tetragonal Ba$_3$ZrTa$_2$O$_9$ [P4/mmm, No. 123], neutral missing O atom (site 3 of 4), 30-atom simulation cell | GGA-PBEsol | density of states within about 0.4 eV of the Fermi level 0.281 states/eV per atom
hexagonal Y$_{10}$In$_3$Sn$_3$ [P$\bar{6}$2m, No. 189], substitutional Zn on the Sn site, substitution level 1/6 | HSE06 | density of states within about 0.4 eV of the Fermi level 0.570 states/eV per atom
orthorhombic Si$_2$CGe [Fmm2, No. 42], (110) facet, film 13.0 angstroms in thickness | LDA (remark: doubtful: it includes the strain energy of another functional's geometry) | surface energy 1.18 J/m2
monoclinic In$_6$BiSb$_2$Se$_3$ [C2/m, No. 12] | GGA-PBEsol (remark: doubtful: the cell and its end members may not have kept one structure) | energy of mixing from In2SbSe and In2BiSe in the P4/mmm structure 0.084 meV/atom
tetragonal MgCu$_2$SbS$_4$ [I$\bar{4}$2m, No. 121], substitutional Au on the Cu site, substitution level 1/8 | r²SCAN | substitution energy 0.72 eV
monoclinic Ca$_8$PtIn$_2$ [C2/m, No. 12], (001) facet, film 13.5 angstroms in thickness | r²SCAN | mean distance to the nearest neighbour 3.052 Å | distance between the film's outermost nuclei 12.10 Å | shortest distance between two atoms 2.819 Å
SrCuSF [P4/nmm], (100) surface, 13.6 Å film | r²SCAN | ionization potential 3.67 eV
cubic Ti$_4$Cu$_2$O [Fd$\bar{3}$m, No. 227], substitutional B on the O site, substitution level 1/4 | HSE06 | density of states within about 0.4 eV of the Fermi level 0.366 states/eV per atom | spin polarisation near the Fermi level -9.48 % | net spin moment of the cell 10.44 μB | largest spin moment on one atom 0.514 μB
monoclinic La$_8$PtAu$_2$ [C2/m, No. 12], (110) facet, film 15.0 angstroms in thickness | BLYP | calculated band gap 0.00 eV
monoclinic Au$_3$Cu$_7$ [C2/m, No. 12], (100) facet, film 13.3 angstroms in thickness | r²SCAN | surface energy 1.43 J/m2
ScSbSeTe$_2$, nanosheet | HSE06 | ionization potential 5.70 eV
tetragonal AgGaS$_2$, substitutional Se on the Ag site, substitution level 1/8 | mBEEF (remark: doubtful: it includes the strain energy of another functional's geometry) | substitution energy 2.30 eV